{"compound": "K2AgSb", "space_group": "Cmcm", "method": "HSE12", "calculated band gap [eV]": 1.88}
{"compound": "dehydroxylated pyrophyllite (Al2Si4O11)", "space_group": "P-1", "system": "+0.75% biaxial strain in the (001) plane", "method": "evGW@r2SCAN", "calculated minimum vertical band gap [eV]": 8.358}
{"compound": "HfAl5", "space_group": "Cmmm", "method": "DFT-r2SCAN", "unit-cell parameter a [Å]": 4.024, "b-axis lattice constant [Å]": 12.58, "c [Å]": 3.951, "crystal density [g/cc]": 5.205, "mean nearest-neighbour (NN) spacing [Å]": 2.820}
{"compound": "Ba4AsCl5", "space_group": "Immm", "method": "DFT-r2SCAN", "calculated minimum vertical band gap [eV]": 1.870}
{"compound": "InAl2P3", "space_group": "I-4m2", "system": "at 2 GPa", "method": "DFT-HSE06", "calculated band gap [eV]": 2.22}
{"compound": "Ge5SSe2Te2", "space_group": "R3m", "method": "vdW-DF2", "formation enthalpy [eV per atom]": -0.26}
{"compound": "MgCdZnTeSe2", "space_group": "C2", "method": "DFT-r2SCAN", "directionally averaged hole effective mass (harmonic mean) [mₑ]": 0.365, "Γ-point frequency of the computational cell's topmost phonon branch [1/cm]": 299.4, "E_mix (ref. MgCdZnSe3 and MgCdZnTe3, both Imm2) [meV atom⁻¹]": 8.225}
{"compound": "Ba3SiSe4O", "space_group": "R3m", "method": "r2SCAN+D3(BJ)-ATM", "Γ-point frequency of the computational cell's topmost phonon branch [1/cm]": 885.4}